ScPd$_{8}$Cu$_{2}$ (space group C2/m, monoclinic) | r2SCAN meta-GGA | resistivity times mean free path along worst axis: 23.1 ×10⁻¹⁶ Ω m²
Rb2BaZn3F12 (space group R-3m) | r2SCAN meta-GGA | net magnetic moment: 0.11 μB per atom
Sr$_{2}$GaSbTe$_{5}$ (space group Cmc2$_{1}$, orthorhombic) | r2SCAN+rVV10 shifted to the HSE06 gap | refractive index at long wavelengths: 3.33 | electronic permittivity: 11.1 | refractive index at 589 nm: 4.43 | birefringence at long wavelengths: 0.269 | birefringence at 589 nm: 1.430 | onset of direct absorption at 1 per μm: 1.43 eV
C11H13N5O5 (space group P1) | r2SCAN+rVV10 | electrons per atom (filled shells, N 2p): 3.6 | band centre from the valence band top (filled shells, N 2p): -4.84 eV
V$_{4}$GePN$_{2}$ (space group P-6m2, hexagonal) | r2SCAN meta-GGA | largest spin moment within a sphere: 0.98 μB | best other order less best altermagnet: -22 meV per magnetic atom
Y$_{5}$RuAu$_{2}$ (space group Pbam, orthorhombic) | r2SCAN meta-GGA | calculated band gap: 0.00 eV
Ba$_{2}$MgRuO$_{6}$ (space group Fm-3m, cubic) | r2SCAN meta-GGA | states at the Fermi level: 0.56 per eV per atom
RhPt$_{2}$Ge$_{4}$ (space group C2/m, monoclinic) | r2SCAN meta-GGA | interband ε2 (3 eV): 15 | interband ε2 (5 eV): 12
PdAs$_{4}$ (space group P2$_{1}$/c, monoclinic) | r2SCAN meta-GGA | plasma frequency: 3.95 eV | rms Fermi velocity: 5.86 ×10⁵ m/s | resistivity times mean free path: 19.5 ×10⁻¹⁶ Ω m² | lowest plasma frequency: 3.42 eV | highest plasma frequency: 4.35 eV | resistivity times mean free path along best axis: 15.8 ×10⁻¹⁶ Ω m²
Y$_{2}$AuIn (space group Amm2, orthorhombic) | r2SCAN meta-GGA | permittivity at 633 nm (ε1): -6.0 | permittivity at 633 nm (ε2): 15
quadruple perovskite CaCu3Fe4O12 (space group Im-3) | r2SCAN+U | log moment slope with log volume: 0.19 | hydrostatic bulk modulus: 200 GPa
Hf$_{3}$SnC$_{2}$ (space group P6$_{3}$/mmc, hexagonal) | r2SCAN meta-GGA | resistivity times mean free path along worst axis: 19.9 ×10⁻¹⁶ Ω m²
orthorhombic lithium copper vanadate | r2SCAN meta-GGA | elastic constant (C44): 45.2 GPa | elastic constant (C55): 57.1 GPa | elastic constant (C66): 59.0 GPa
Cu$_{7}$Ga (space group Fm-3m, cubic) | r2SCAN meta-GGA | formation energy: -0.05 eV per atom
MgMn2AlGe2 (space group P4mm) | r2SCAN meta-GGA | reflectance (450 nm): 49 % | reflectance (550 nm): 55 % | reflectance (633 nm): 51 % | reflectance (650 nm): 50 %
RhIr$_{3}$ (space group Cmmm, orthorhombic) | HSE06 hybrid DFT | calculated band gap: 0.00 eV
CsNaPdAs$_{2}$ (space group Cmcm, orthorhombic) | r2SCAN+rVV10 | electrons per atom (filled shells, As 4p): 3.9 | band centre from the valence band top (filled shells, As 4p): -2.64 eV
Rh4IrZn5 (space group P4/mmm) | r2SCAN meta-GGA | reflectance (450 nm): 49 % | reflectance (550 nm): 44 % | reflectance (633 nm): 44 % | reflectance (650 nm): 47 %
GdMo$_{2}$Al$_{4}$ (space group I4/mmm, tetragonal) | r2SCAN meta-GGA | plasma frequency: 3.51 eV | rms Fermi velocity: 4.09 ×10⁵ m/s | resistivity times mean free path: 17.7 ×10⁻¹⁶ Ω m² | lowest plasma frequency: 3.28 eV | highest plasma frequency: 3.62 eV | resistivity times mean free path along best axis: 15.7 ×10⁻¹⁶ Ω m²
BaBiGaO$_{4}$ (space group P2$_{1}$/m, monoclinic) | r2SCAN shifted to the HSE06 gap | refractive index at long wavelengths: 1.93 | electronic permittivity: 3.74 | refractive index at 589 nm: 1.98 | birefringence at long wavelengths: 0.048 | birefringence at 589 nm: 0.054 | Abbe number: 25
ordered Cd$_{0.5}$Zn$_{0.5}$NiF$_{4}$ (space group Cmmm, orthorhombic) | r2SCAN+U | mean Bader basin volume (Cd): 13.9 Å³ | mean Bader basin volume (Zn): 8.5 Å³ | mean Bader basin volume (Ni): 9.1 Å³ | mean Bader basin volume (F): 13.2 Å³
TaWNi$_{6}$ (space group Pmm2, orthorhombic) | r2SCAN meta-GGA | states at Fermi level with spin-orbit coupling: 0.54 per eV per atom | cohesive energy with spin-orbit coupling: 5.52 eV/atom
copper (space group P6/mmm, hexagonal) | r2SCAN meta-GGA | states at the Fermi level per eV per atom of its element (Cu 3d): 0.093
Ti$_{3}$PtN (space group I4/mcm, tetragonal) | r2SCAN meta-GGA | states at Fermi level with spin-orbit coupling: 0.49 per eV per atom | cohesive energy with spin-orbit coupling: 6.14 eV/atom